Within HSE06, the CdGeAs₂ (110)/CuInSe₂ (110) heterojunction (remark: not checked against measurements) is found to have a valence offset (film less substrate) of 0.25 eV and a conduction offset (film less substrate) of -0.03 eV.

Within r2SCAN+rVV10 with HSE06 band edges, a TiW (111) [bcc (111)]/InGaZnO₄ (112̄0) stack (remark: this method failed a lab check: a barrier's change between two metals on one substrate) is found to have an electron barrier of -0.09 eV and a hole barrier of 3.08 eV.

Ta2Si on β-Ga2O3(-201) was studied in r2SCAN, where its interface energy equals -0.94 J/m².

TaW on amorphous SiO2 was studied in r2SCAN with HSE06 band edges (remark: a learned potential made the glass; doubtful), where its hole barrier equals 5.206 eV.

Within HSE06 + SOC, GaN/In0.125Ga0.875N on In0.125Ga0.875N(0001) (remark: this method failed a lab check: barrier for holes) is found to have a hole barrier from the first layer into the second of -0.060 eV.

the GaAs₀.₉₃₇₅P₀.₀₆₂₅/In₀.₃₇₅Al₀.₅₆₂₅Ga₀.₀₆₂₅P heterojunction grown on GaP₀.₆₈₇₅Sb₀.₃₁₂₅(001) was studied in HSE06 + SOC, where its electron barrier from the first layer into the second equals 0.021 eV, its hole barrier from the first layer into the second equals 0.755 eV, its computed first layer's gap equals 1.366 eV and its computed second layer's gap equals 2.142 eV.

Within r2SCAN with HSE06 band edges, Zn/4H-SiC (0001) (remark: this method failed its lab check) is found to have an electron barrier of 1.50 eV and a hole barrier of 1.63 eV.

bilayer NbO2I was studied in r2SCAN+rVV10 (remark: this method failed a lab check: normal stiffness), where its normal stiffness equals 40.9 GPa/nm.

the InAs₀.₉₃₇₅Sb₀.₀₆₂₅/In₀.₂₅Ga₀.₇₅Sb heterojunction grown on In₀.₂₅Ga₀.₇₅Sb(110) was studied in HSE06 + SOC (remark: a layer has next to no gap), where its electron barrier from the first layer into the second equals 0.799 eV, its hole barrier from the first layer into the second equals -0.486 eV, its computed first layer's gap equals 0.005 eV and its computed second layer's gap equals 0.319 eV.

Within r2SCAN+rVV10, Cr (110) in contact with CaCO₃ (101̄4) (calcite structure) is found to have a spacing of 1.92 Å.

a hexagonal La (0001)/NiS (112̄0) junction was studied in r2SCAN+rVV10, where its work of separation equals 3.75 J/m², its shortest distance across equals 2.61 Å and its contact potential equals -1.98 eV.

a WSi₂ (110)/MnAs (101̄0) junction was studied in r2SCAN+rVV10, where its work of separation equals 1.85 J/m², its shortest distance across equals 2.47 Å and its contact potential equals -0.62 eV.